Computed values

With HSE06 on r²SCAN+rVV10 geometries, we obtain for wurtzite-phase Al0.67Sc0.33N in which 2.08% vacancies on the cation sublattice are compensated by 2.08% vacancies on the nitrogen sublattice (cell relaxed to zero stress, single Al31Sc16N47 SQS, all units switched together via the layered hexagonal phase) a computed band gap (at the transition state) of 2.1 eV.
With HSE06 on r²SCAN+rVV10 geometries, we obtain for polar orthorhombic (Pca21) HfO2 with La on 3.12% of the cation sites, Sc on 3.12% of the cation sites and compensating vacancies on 1.56% of the O sites (stress-free, one quasi-random Hf30LaScO63 cell, lowest unconstrained path found for polarization reversal in 32 formula units) a computed band gap (at the transition state) of 5.0 eV.
Calculations on monolayer MoS2 on a polar monolayer of CuBiP2S6 (2×2 on 1×1 cells, the polar layer strained to fit, the polar layer's dipole towards MoS2, which lies on its side with the Cu) with HSE06 on r²SCAN+rVV10 geometries (remark: not checked against measurements) yield a computed band gap of 2.1 eV.
Calculations on anatase TiO2 with 2 La for Ti and 1 O vacancy in 16 formula units (lowest arrangement found, stress-free, space group P1) with DD-PBE0 on r²SCAN+rVV10 geometries (remark: not checked against measurements; the anatase cell is partly reconstructed; functionals give different space groups) yield a computed band gap of 3.6 eV.
With r²SCAN, we obtain for the antipolar Pbca phase of Hf0.5Zr0.5O2 with Ca and W substituted on 6.25% and 6.25% of the cation sites, respectively (cell and ions relaxed to zero stress, single Hf14Zr14Ca2W2O64 SQS cell) (remark: not checked against measurements) a computed band gap (counting any defect levels) of 2.9 eV.
With optB86b-vdW, we obtain for a 5-layer stack of MoS2 in AbA CaC BcB CaC AcA stacking (sites lettered from the bottom, anions in capitals) (remark: not checked against measurements) a computed band gap of 1.0 eV.
Calculations on layered hexagonal AlN doped with 41.7 cat% Sc, held flat (on a wurtzite-phase (0001) template at +1% epitaxial strain, single quasirandom Al28Sc20N48 supercell) with DFT-LDA (remark: the same calculation in HSE06 missed its lab check) yield a computed band gap (counting any defect levels) of 1.1 eV.
With GGA-PBEsol, we obtain for Hf0.5Zr0.5O2:Ti (Pca2₁, Ti on 6.25% of cation sites) ((001) film, +2% biaxial strain, one Hf15Zr15Ti2O64 SQS) (remark: not checked against measurements) a computed band gap (counting any defect levels) of 3.1 eV.